transition-state theory on rev-vdW-DF2//r²SCAN+rVV10 gives the reaction MoO2Cl2 → MoO2Cl* + Cl* at a full inhibitor layer of butanethiol (bound by BuSH + OH* → C4H9S* + H2O; 3.8 per nm²), less one molecule per cell, on hydroxylated monoclinic HfO2(-111), with 2.3 terminal OH and 2.3 bridging OH per nm² (1.31 nm² cell, gas at 10 Pa) (remark: not checked against measurements; in the adsorbed product the ligand only bridges to the surface; the product can fall back, so it assumes a further step that takes 1 s; with estimated vibrations) a log10 of the net rate per site in s⁻¹, ignoring competing reactions (250 °C) of -1.1, a log10 of the net rate per site in s⁻¹, ignoring competing reactions (400 °C) of -2.6 and a log10 of the net rate per site in s⁻¹, ignoring competing reactions (550 °C) of -4.5.